Calculated properties

We ran r2SCAN+rVV10 on monoclinic CdSn5S6 (Pm) (+1.5% biaxial strain in the (010) plane) and found that its electron effective mass is 0.34 mₑ. We ran r²SCAN on tetragonal In2AlAs3 (I-4m2) and found that its electron effective mass is 0.06 mₑ. When tetragonal HfZrGe2O8 (I-4) (+1% uniaxial strain along [110], other dimensions held) is calculated with GGA-PBE (remark: doubtful), the electron effective mass is 0.80 mₑ. When monoclinic LuInSi2O7 (C2) is calculated with GGA-PBE, the electron effective mass is 0.45 mₑ. When a nanosheet of GeS (germanium monosulfide) is calculated with revPBE, the electron effective mass is 0.17 mₑ. We ran GGA-PBEsol on Cs2Ba2Cl3Br3 (Pmm2) and found that its electron effective mass is 0.43 mₑ. When tetragonal Zn4GeSiO8 (I-4) is calculated with GGA-PBE, the electron effective mass is 0.30 mₑ. We ran GFN1-xTB (tight binding) on GeSi7 (R3m) (+3% uniaxial strain along [0001], other dimensions held) (remark: doubtful: the gap is so narrow that the bands may be inverted) and found that its electron effective mass is 0.31 mₑ. We ran GGA-PBE on monoclinic SbTaF8 (C2/m) (remark: doubtful) and found that its electron effective mass is 3.40 mₑ. When rhombohedral LaLuAl2O6 (R32) is calculated with GGA-PBE, the electron effective mass is 1.67 mₑ. When tetragonal ZnSn3O4 (P4mm) is calculated with rev-vdW-DF2, the electron effective mass is 0.57 mₑ. We ran r2SCAN+rVV10 on trigonal Sc2Ge2Te5 (P-3m1) (+0.5% biaxial strain in the (11-20) plane) (remark: doubtful) and found that its electron effective mass is 0.54 mₑ. We ran GGA-PBEsol on monoclinic LaTa3O9 (C2/m) (-0.8% uniaxial strain along [001]) (remark: doubtful) and found that its electron effective mass is 0.46 mₑ. We ran GGA-PBE on NaLaTi2O6 (Amm2) (+1.8% shear strain between [010] and [001]) (remark: doubtful) and found that its electron effective mass is 0.85 mₑ. When BaPbTi2O6 (Amm2) (at 9 GPa) is calculated with GGA-PBEsol, the electron effective mass is 0.62 mₑ. We ran RPBE+D3 on tetragonal Li3PS4 (lithium thiophosphate) (I-42m) (+2% uniaxial strain along [110]) (remark: doubtful) and found that its electron effective mass is 1.54 mₑ.